{"compound": "Ge(100)-(2×1), with one OH and one H on each dimer, and every OH on the same side of the row", "system": "W atom (in F5W; bonded to 5 F, and to O of the surface) of the adsorbed product of the step O-H* + WF6 → O-WF5* + HF, coverage 0.78 per nm²", "method": "r²SCAN ΔSCF on r²SCAN+rVV10 geometries", "remark": "its lab check passed, but had no case like this; its calibration, in a metal, may not carry over; the product may have lower forms; less sure, as electrons probably drifted into a level that the hole pulls down; functionals disagree widely; less sure for a transition metal in a compound", "core-level W 4f7/2 binding energy (from the vacuum level of the adsorbate-free surface, calibrated to one measured line) [eV]": 40.68}
{"compound": "surface reaction AlH₃F* → AlH₂F* + H* on aluminum-terminated D023-ZrAl₃(110)", "method": "RPBE//rev-vdW-DF2", "remark": "the saddle is mainly another motion than the bond's breaking", "activation barrier from the adsorbed reactant [eV]": 0.03}
{"compound": "amorphous GaZnO_x (Ga/Zn = 2/1)", "system": "Ga atom (bonded to 5 O; 3.62 Å from the defect) at an O vacancy with one H 2.2 Å away (charge -1; as H on metal; the missing O was bonded to 2 Ga and 1 Zn; the metals nearest to the vacant site are Ga at 1.2 Å, Zn at 1.9 Å, Ga at 2.4 Å, Ga at 2.7 Å and Zn at 3.1 Å)", "method": "r2SCAN meta-GGA", "remark": "such values missed their lab check; a learned potential made the glass; metals trap two of the electrons", "quadrupole coupling C_Q of ⁷¹Ga [MHz]": 12.0, "field-gradient asymmetry η": 0.34}
{"compound": "a shorted capacitor of tetragonal (P4mm) PbZr0.5Ti0.5O3 (001) between Ag(001) electrodes", "system": "16 cation planes thick, ending in (Zr,Ti)O2 below and PbO above, ordered alloy, fcc Ag strained to fit the film, single domain, polarized toward the top interface, at the interface that the polarization points away from", "method": "r²SCAN+rVV10", "remark": "not checked against measurements", "areal density of contacts from the film's Ti to the electrode's Ag [per nm²]": 12.6, "shortest length of contacts from the film's Ti to the electrode's Ag [Å]": 3.28, "mean length of contacts from the film's Ti to the electrode's Ag [Å]": 3.28}